Computed values

Ag9In2Bi (space group #123)
functional: r2SCAN
DOS at the Fermi level: 0.28 per eV per atom